Simulation summary

## gas-phase dissociative attachment (e + XeF2 → F + XeF⁻, anion made up of weakly associated fragments)
PBE0-D3(BJ)//ωB97X-D3(BJ) results
remark: not checked against measurements
thermochemical onset at 0 K: -0.94 eV

## monoclinic Ga2O3, F_O–C_O pair, charge 0, spin 1/2, on the O site with 3 Ga at a mean 1.91 Å and the O site with 3 Ga at a mean 1.87 Å, about C1 symmetry, nucleus: O with 3 Ga at 1.80 to 1.98 Å, 2.89 Å from the atom with the most spin
HSE06 results
remark: this charge is never the stable one
l = 1 component of the spin population in the atom's PAW sphere: 0.024 electrons

## wurtzite GaN (#186), Co_i center, charge +2, spin 3/2, about C3v symmetry, nucleus: Ga with 4 N at 1.94 to 1.98 Å, 3.82 Å from the atom with the most spin, mean of 3 alike
PBEsol on HSE06 geometries results
nuclear quadrupole coupling constant (NQCC) of gallium-69: 8.27 MHz
integrated spin magnetization in the atom's Voronoi volume: 0.003 electrons

## pristine Rh(111), Al atom (bonded to 3 Cl, and to 3 Rh of the surface) of intact adsorbed AlCl3, coverage 1.01 per nm²
PBEsol ΔSCF on r2SCAN+rVV10 geometries results
remark: its lab check passed, but had no case like this; its calibration, in a metal, may not carry over; at best metastable, as a reacted form is lower
Fermi-referenced Al 2p3/2 XPS binding energy calibrated to a single measured peak: 73.44 eV

## amorphous gallium zinc oxide with an atomic Ga:Zn ratio of 1:1, O atom (bonded to 1 Ga and 2 Zn at 1.81 to 1.93 Å), defect-free, quenched sample 1
LAK on r2SCAN geometries results
remark: such values missed their lab check; a learned potential made the glass
electric quadrupole coupling constant C_Q of the O-17 nucleus: 4.46 MHz

## third transition state in the aqueous cleavage of the Si-O bond of Si(NHSiH3)(OSiH3)(OH)-OSiH3 (a cluster model of silicon oxynitride) by H3PO4, 3 further explicit waters, etchant at 1 mol/L, associative path; at this point: Si-O breaks
ωB97M-V/SMD//B3LYP-D4 results
Wiberg bond order between the central Si and the leaving O: 0.19
intrinsic atomic orbital partial charge on the central silicon atom: 1.89 e
leaving O atom charge (IAO): -0.86 e

## amorphous InGaZnO4, O atom (bonded to 2 In and 1 Ga; 2.55 Å from the defect) at an O vacancy holding one H (charge -1; as H on metal; the missing O was bonded to 3 In and 1 Zn; nearest metals Zn at 1.7 Å, In at 2.0 Å, In at 2.3 Å, In at 2.3 Å and Zn at 3.0 Å)
LAK on r2SCAN geometries results
remark: such values missed their lab check; a learned potential made the glass; it may ionize in a larger cell; metals trap two of the electrons, and in HSE06 such forms are almost never as stable as charge +1
electric quadrupole coupling constant C_Q of the O-17 nucleus: 3.45 MHz

## ferroelectric t-BaTiO3(001) (P4mm) between (001)-oriented iridium plates with no voltage across them, 17 cation planes thick, ending in BaO, fcc Ir strained to fit the film, abrupt single-domain model, planes counted from the interface that the polarization points away from
r2SCAN+rVV10 results
remark: not checked against measurements
average Bader charge of the cations in cation plane 13: 1.57 e
average Bader charge of the cations in cation plane 14: 2.28 e
average Bader charge of the cations in cation plane 15: 1.57 e
average Bader charge of the cations in cation plane 16: 2.26 e
average Bader charge of the cations in cation plane 17: 1.54 e